bare, unpassivated (-111) surface of the monoclinic polymorph of HfO2, surface Hf atom (bonded to 6 O, and to C of the adsorbate; 0.7 Å below the adsorbate-free surface's top heavy atom) beside the adsorbed product of the step GaEt3 → GaEt2* + Et*, surface concentration Γ = 0.76 nm⁻² by r2SCAN+rVV10 (remark: the product may have lower forms) → minimum Hf–O bond length 2.11 Å, maximum Hf–O bond length 2.32 Å, interatomic distance of the Hf-C bond (substrate to adsorbate) 2.26 Å